transition-state theory on r2SCAN+rVV10 gives the reaction [C6H17NSi2]H* + Ru(EtCp)2 → [C6H17NSi2]Ru(EtCp)* + EtCpH (Ru(EtCp)2 = bis(ethylcyclopentadienyl)ruthenium) at a full inhibitor layer of hexamethyldisilazane (bound by SiMe3(NHSiMe3) → Si2C6H18N* + ½ H2; 1.9 per nm²) on bare Ru(0001) (1.57 nm² cell, gas at 10 Pa) (remark: not checked against measurements; with estimated vibrations) a log₁₀ of the Arrhenius prefactor for the surface reaction starting from the adsorbed state, in s⁻¹, at 250 °C of 12.8 and a lg(k/s⁻¹) for the reaction starting from the adsorbed state, 250 °C of -12.4.
transition-state theory on r2SCAN+rVV10 gives the reaction O-[C3H9Si]* + Ir(acac)3 → O-Ir(acac)2* + [C3H9Si]acac (Ir(acac)3 = tris(acetylacetonato)iridium) at a full inhibitor layer of (dimethylamino)trimethylsilane (bound by SiMe3(NMe2) + H* → SiC3H9* + C2H7N; 2.8 per nm²), less one molecule per cell, on amorphous SiO2 with 4.1 OH per nm² (1.45 nm² cell, gas at 10 Pa) (remark: not checked against measurements; a higher saddle may lie on the way; one patch of a glass that a learned potential made; the slab has a lower form; with estimated vibrations) a log₁₀ of the Arrhenius prefactor for the surface reaction starting from the adsorbed state, in s⁻¹, at 250 °C of 10.5 and a lg(k/s⁻¹) for the reaction starting from the adsorbed state, 250 °C of -20.4.